{"formula": "a C vacancy near the interface of SiO2 on 4H-SiC(1-100)", "case": "2.1 Å into the 4H-SiC from interface 2, at a site bonded to 4 Si", "xc": "TASK", "remark": "one site in one model; the same calculation in HSE06 missed its lab check", "0/-1 CTL referenced to the 4H-SiC VBM [eV]": 2.47, "-1/-2 CTL referenced to the 4H-SiC VBM [eV]": 2.60}